According to DFT-PBE, hexagonal ZrO [P-62m] has an incompressibility of 196 GPa.

According to r2SCAN+rVV10, alpha-rubidium telluride [Pnma, no. 62] has an incompressibility of 13 GPa.

According to DFT (r2SCAN), Pd<sub>2</sub>Tl [Pnma, no. 62] has an incompressibility of 129 GPa.

According to r2SCAN+rVV10, TlAgCdSe<sub>2</sub> [P-3m1, no. 164] has an incompressibility of 37 GPa.

At the r2SCAN+rVV10 level, Cs<sub>2</sub>As<sub>3</sub> [Fmmm, no. 69] shows an incompressibility of 15 GPa.

According to DFT (r2SCAN), MgBe<sub>4</sub>O<sub>5</sub> [I-4, no. 82] has an incompressibility of 199 GPa.

At the DFT (r2SCAN) level, VWNi<sub>6</sub> [P4/mmm, no. 123] shows an incompressibility of 248 GPa.

At the r2SCAN+rVV10 level, Nb6O12I7 [C2/m] shows an incompressibility of 22 GPa.

According to DFT (r2SCAN), Gd2Pd5Ag [P4/mmm] has an incompressibility of 128 GPa.

According to DFT (r2SCAN), FePS [P21/c] has an incompressibility of 162 GPa.

At the DFT-PBE level, rock-salt PrN [Fm-3m] shows an incompressibility of 133 GPa.

According to DFT (r2SCAN), LaBC<sub>5</sub> [Amm2, no. 38] has an incompressibility of 175 GPa.

According to DFT-PBE, BaRu2P2 [I4/mmm] has an incompressibility of 90 GPa.

At the r2SCAN+rVV10 level, CsInBiSb [Pc, no. 7] shows an incompressibility of 20 GPa.

At the DFT-PBE level, EuCrReB<sub>6</sub> [Imm2, no. 44] shows an incompressibility of 232 GPa.

At the r2SCAN+rVV10 level, TlAlTi3O8 [R-3m] shows an incompressibility of 66 GPa.

At the DFT-PBE level, PrSiB<sub>3</sub> [I-4m2, no. 119] shows an incompressibility of 135 GPa.

At the DFT (r2SCAN) level, Ti<sub>5</sub>W<sub>3</sub>B<sub>4</sub>N<sub>4</sub> [Pmm2, no. 25] shows an incompressibility of 302 GPa.

At the r2SCAN+rVV10 level, Pb5Ti2O9 [Imm2] shows an incompressibility of 37 GPa.

According to DFT (r2SCAN), Ca<sub>2</sub>Co<sub>4</sub>GaSi<sub>3</sub> [P4mm, no. 99] has an incompressibility of 111 GPa.

At the r2SCAN+rVV10 level, α-quartz-type gallium arsenate [P3<sub>1</sub>21, no. 152] shows an incompressibility of 40 GPa.

At the r2SCAN+rVV10 level, Cs2ZnOs(CN)6 [Fm-3m] shows an incompressibility of 67 GPa.

According to DFT-PBE, Al<sub>3</sub>VO<sub>6</sub> [R3, no. 146] has an incompressibility of 222 GPa.

According to r2SCAN+rVV10, K<sub>2</sub>PdC<sub>2</sub> [P-3m1, no. 164] has an incompressibility of 40 GPa.